ZnAl2 (P-3m1), gap: HSE06, wavelength: 365, period: 100, width: 30, height: 300; Meep, on r²SCAN+D4; wire-grid extinction ratio (ER) at λ = 365 nm: 65.2 dB; 365 nm transmittance as a wire-grid polarizer: 81 %
Hf₃Sn (Cmcm, no. 63); Meep, on r²SCAN; wire-grid extinction ratio (ER) at λ = 365 nm: 28.7 dB; 365 nm transmittance as a wire-grid polarizer: 65 %
SrZnSb₂ (P4/nmm, no. 129); Meep, on r²SCAN+rVV10; wire-grid extinction ratio (ER) at λ = 365 nm: 35.4 dB; 365 nm transmittance as a wire-grid polarizer: 64 %
In2SbAs (I-42d); Meep, on r²SCAN+rVV10 with the gap of HSE06; wire-grid extinction ratio (ER) at λ = 365 nm: 25.5 dB; 365 nm transmittance as a wire-grid polarizer: 67 %
ThNi2P2 (P4/nmm); Meep, on r²SCAN+rVV10; wire-grid extinction ratio (ER) at λ = 365 nm: 31.2 dB; 365 nm transmittance as a wire-grid polarizer: 65 %
Sc₃TaN₄ (R-3m, no. 166); Meep, on r²SCAN; wire-grid extinction ratio (ER) at λ = 365 nm: 9.5 dB; 365 nm transmittance as a wire-grid polarizer: 75 %
Co₂GeAs (P2₁/c, no. 14), gap: HSE06, wavelength: 365, period: 100, width: 30, height: 150; Meep, on PBEsol; wire-grid extinction ratio (ER) at λ = 365 nm: 38.1 dB; 365 nm transmittance as a wire-grid polarizer: 63 %
ScFeB4 (Pbam); Meep, on r²SCAN; wire-grid extinction ratio (ER) at λ = 365 nm: 32.0 dB; 365 nm transmittance as a wire-grid polarizer: 65 %